Calculated properties

Crystal; Symmetry; Method; Shear modulus [GPa]; E-modulus [GPa]; Poisson coefficient; Crystal density [g/cc]; Bulk modulus of elasticity [GPa]; Universal anisotropy factor AU; lab value
wurtzite GaSb; -; r2SCAN+rVV10; 34.8; 86.4; 0.24; 5.60; 55.7; 0.24; "GaSb (F-43m): Young's modulus = 85 GPa (polycrystal, 298 K), density = 5.6 g/cm³, bulk modulus = 55 GPa (crystalline); GaSb (phase not stated): shear modulus = 34.2 GPa (isotropic average); GaSb (zincblende, F-43m): Poisson's ratio = 0.31"
Hf2Co2Sn; Cmmm; r2SCAN meta-GGA; 63.0; 161; 0.27; 11.4; 118; 0.29; -
GdTl; P4/mmm; r2SCAN meta-GGA; 23.0; 60.9; 0.32; 11; 56.9; 2.4; -
TaCuGe2; P4/nmm; r2SCAN meta-GGA; 82.1; 210; 0.28; 10.7; 160; 0.27; -
low-temperature La2WO6; -; r2SCAN meta-GGA; 46.9; 126; 0.34; 7.40; 128; 0.21; -
CuMg14AlO16; Pmmm; r2SCAN meta-GGA; 122; 296; 0.21; 3.84; 168; 0.21; -
La2In3; P4/mbm; r2SCAN meta-GGA; 26.7; 68.7; 0.29; 6.82; 52.9; 0.93; -
BaMn2Ge2; I4/mmm; r2SCAN meta-GGA; 46.3; 109; 0.18; 5.94; 57.1; 0.30; -